formula & space group & theory & hole mass (harmonic mean over directions) [m_e] \\
\hline
TiSiC₂ & P6₃mc, #186 & GGA-PBEsol & 0.574 \\